Calculated properties

With rev-vdW-DF2, we obtain for Zn(C2H5)(dmap) adsorbed on Cu(111) (dmap: 1-dimethylamino-2-propoxide) an intramolecular Zn–N bond length of the adsorbed species of 2.22 angstrom and a longest C-N bond length in the adsorbate of 1.48 angstrom.